With BLYP, we obtain for FePtPd6 (space group P4/mmm) (on the lattice of FePtNi6) a magnetic moment of 0.52 μB per atom.